Simulation summary

HSE06 predicts that Sr<sub>2</sub>Zr<sub>3</sub>O<sub>8</sub> (space group C2/m, no. 12) has a highest zone-centre vibration of the computed cell of 656.1 cm⁻¹.
r²SCAN predicts that Ba<sub>2</sub>AsI (space group R-3m, no. 166) has a highest zone-centre vibration of the computed cell of 137.6 cm⁻¹.
r²SCAN+D4 gives Cs<sub>2</sub>Rb<sub>2</sub>AuI<sub>2</sub>Cl (space group P2/m, no. 10) a highest zone-centre vibration of the computed cell of 120.5 cm⁻¹.
r²SCAN+D3(BJ) gives CsRbNa2Cd2O4 (space group Cm) a highest zone-centre vibration of the computed cell of 495.4 cm⁻¹ and an energy of mixing from CsNaCdO2 and RbNaCdO2 in the C2/m structure of 2.710 meV/atom.
LDA predicts that NaAgC<sub>2</sub> (space group P-6m2, no. 187) has a highest zone-centre vibration of the computed cell of 2005 cm⁻¹.
PBEsol gives ordered In<sub>0.5</sub>Al<sub>0.25</sub>Ga<sub>0.25</sub>P<sub>0.75</sub>As<sub>0.25</sub> (space group Cm, no. 8) a highest zone-centre vibration of the computed cell of 396.9 cm⁻¹ and an energy of mixing from In2Ga2P3As and In2Al2P3As in the Cmm2 structure of 1.031 meV/atom.
SevenNet-0 (machine-learned potential) predicts that Cs<sub>2</sub>K<sub>2</sub>ZnBi<sub>2</sub> (space group R-3m, no. 166) has a highest zone-centre vibration of the computed cell of 214.7 cm⁻¹.
MACE-MPA-0 (machine-learned potential) predicts that TaRhAuMn (space group I-4m2) (on the lattice of TaRhNiMn) has a highest zone-centre vibration of the computed cell of 260.0 cm⁻¹.
PET-OMat-S (machine-learned potential) predicts that Co<sub>2</sub>Ge (dicobalt germanide) (space group Fm-3m, no. 225) has a highest zone-centre vibration of the computed cell of 297.1 cm⁻¹.
PET-MAD-S 1.6 (machine-learned potential) predicts that Rb<sub>2</sub>KWS<sub>4</sub> (space group I-42m, no. 121) has a highest zone-centre vibration of the computed cell of 421.1 cm⁻¹.
PET-OMAD-S (machine-learned potential) predicts that BaCdGa<sub>3</sub> (space group F222, no. 22) has a highest zone-centre vibration of the computed cell of 195.3 cm⁻¹.
SevenNet-l3i5 (machine-learned potential) predicts that LiAg<sub>2</sub>SO<sub>4</sub>F (space group P-42m, no. 111) has a highest zone-centre vibration of the computed cell of 987.2 cm⁻¹.
r²SCAN predicts that BaBi<sub>2</sub>B<sub>2</sub>O<sub>7</sub> (space group R32, no. 155) has a highest zone-centre vibration of the computed cell of 913.8 cm⁻¹.
PET-OMAD-S (machine-learned potential) predicts that chalcopyrite AgAlS2 (space group I-42d) has a highest zone-centre vibration of the computed cell of 432.3 cm⁻¹.
r²SCAN+D3(BJ) gives InSb₃STeSe₄ (space group Cm, no. 8) a highest zone-centre vibration of the computed cell of 236.8 cm⁻¹ and an energy of mixing from InSb3STe5 and InSb3SSe5 in the Cm structure of -1.821 meV/atom.
PET-OMat-S (machine-learned potential) predicts that ordered Mo<sub>0.8</sub>W<sub>0.2</sub> (space group P-1, no. 2) has a highest zone-centre vibration of the computed cell of 253.7 cm⁻¹.